Computed values

[r2SCAN] Ag3 As1 S4 (P4̄3m), Bi-for-As substitution, sublattice concentration 1/4 (remark: doubtful): density of electronic states g(E) within roughly 0.4 eV on either side of the Fermi level = 0.281 states/eV per atom
[LDA] Cd2 Mg1 O4 Zn1 (Amm2), neutral vacant Mg site, pure-element reservoirs, 32-atom supercell (remark: doubtful: it includes the strain energy of another functional's geometry): energy of formation = 9.00 eV
[MACE-MPA-0 (machine-learned potential)] Co1 Pd1 (112̄0) (P6̄m2), 7.9 Å thin film: γ_surf = 1.59 J m-2
[PBE] B2 Cu1 Ir2 Pd1 (Cc): atomic volume = 12.3 Å³ per atom
[PBEsol] NaCoZr2F11 (C2/m), O substituting for F (site 5 of 5), 9.09% O: total magnetic moment per cell = 4 μB, maximum local spin moment = 3.069 μB
[r2SCAN] Cd1 In1 Sc6 (P6̄m2), neutral Cd-on-Sc antisite defect (site 2 of 2), simulation box of 24 atoms (remark: doubtful): density of electronic states g(E) within roughly 0.4 eV on either side of the Fermi level = 1.156 states/eV per atom
[HSEsol] rhombohedral B₄C (R3̄m): calculated widest gap in the density of states around EF = 2.520 eV, calculated ε(lowest unoccupied) − ε(highest occupied) = 2.520 eV; vs expt.: band gap 2.1 eV (rhombohedral, 298 K, listed as direct)
[r2SCAN] C3 Nb2 Ta1 (001) (I4/mmm), 20.2 Å thin film: density of electronic states g(E) within roughly 0.2 eV on either side of the Fermi level = 0.313 states/eV per atom
[GFN1-xTB (tight binding)] Ge3 Si7 (Cm) (remark: doubtful: the k-points may have missed a band edge, or a crossing of bands): calculated widest gap in the density of states around EF = 0.422 eV, calculated ε(lowest unoccupied) − ε(highest occupied) = 0.422 eV; vs expt.: Si0.70Ge0.30 (alloy, amorphous): optical gap 1.5 eV (film, hydrogenated (a-Si1-xGex:H))
[r2SCAN] C2 Si1 W1 (P6₃mc): density of electronic states g(E) within roughly 0.4 eV on either side of the Fermi level = 0.415 states/eV per atom
[RPBE] Ga1 Mg1 O4 Sc1 (R3m): calculated Eg (direct) = 3.469 eV
[PBE] Ag2 Ni5 (C2/m): formation enthalpy = 0.19 eV/atom
[rev-vdW-DF2] Be2Br3Cl (Cm): formation enthalpy = -1.33 eV/atom
[PBE] Ag, (0001) film, about 7 Å thick, with In for the outermost Ag: work function φ = 3.65 eV
[r2SCAN] Mg1 O1, neutral vacant Mg site, simulation box of 54 atoms: total magnetic moment per cell = 2 μB, maximum local spin moment = 0.185 μB
[HSE06@PBE] Br12 Li1 Na1 Nb2 (Pc): calculated Eg (direct) = 2.832 eV